K2NbO3(OH) in Cm, No. 8
functional: DFT-HSE06
calculated lowest direct bandgap: 4.16 eV